hexagonal Ga₄NbZr (space group P6/mmm) was studied in PBEsol, where its volume per atom equals 16.4 Å3/atom.